Calculated properties

Mn3Fe2Co2 intermetallic in R-3m, #166; DFT-PBEsol; lattice constant a: 2.421 Å; c: 41.63 Å; density: 9.299 g cm⁻³; average nearest-neighbor distance: 2.412 Å; minimum distance between any two atoms: 2.405 Å
rhombohedral SrUO4, N_O (10-fold site), substitution level 1/16; DFT-PBEsol; lattice constant a: 3.895 Å; c: 18.55 Å; average distance from the dopant site to its 10 nearest neighbors: 2.499 Å; relative change in volume per atom: 0.648 %
Ge2SeTe in R3m; rev-vdW-DF2; lattice constant a: 3.987 Å; c: 23.40 Å; density: 5.441 g cm⁻³; average nearest-neighbor distance: 2.720 Å; mean layer spacing: 7.799 Å
ordered GaP0.25As0.25Sb0.5 in Cm, #8, Te_P (site 1 of 2), substitution level 1/4; DFT-r2SCAN; lattice constant a: 13.77 Å; b: 4.224 Å; c: 14.39 Å; average distance from the dopant site to its 4 nearest neighbors: 2.726 Å; relative change in volume per atom: 3.232 %
ordered In0.5Ga0.5Se in P-6m2, #187; r2SCAN+D3(BJ); lattice constant a: 3.883 Å; c: 33.01 Å
Rh2O3(II)-type Fe2O3 in Pbcn, Mn substituting for Fe, 1 in 16; DFT-r2SCAN; lattice constant a: 7.404 Å; b: 5.078 Å; c: 5.226 Å; relative change in volume per atom: -1.959 %
iron aluminum silicide Fe3Al2Si3 in P-1, #2, Au_Al (15-fold site), substitution level 1/8; DFT-r2SCAN; lattice constant a: 4.565 Å; b: 6.276 Å; c: 7.476 Å; average distance from the dopant site to its 15 nearest neighbors: 2.800 Å; relative change in volume per atom: 1.189 %
Ga7N2P4As in Cm, #8, Si_P (site 1 of 4), substitution level 1/12; DFT-r2SCAN; lattice constant a: 6.399 Å; b: 3.697 Å; c: 21.43 Å; average distance from the dopant site to its 4 nearest neighbors: 2.330 Å; relative change in volume per atom: 0.231 %
YMnPt6 in P4/mmm; DFT-r2SCAN; lattice constant a: 4.012 Å; c: 8.011 Å
Fe4RhNi3 intermetallic in Pmma, #51; DFT-r2SCAN; lattice constant a: 8.386 Å; b: 5.178 Å; c: 4.351 Å
Hf3Zr3MnSn2 intermetallic in P31m, #157; DFT-r2SCAN; lattice constant a: 7.906 Å; c: 3.517 Å
NbCr4Ga intermetallic in F-43m, #216; DFT-r2SCAN; lattice constant a: 6.796 Å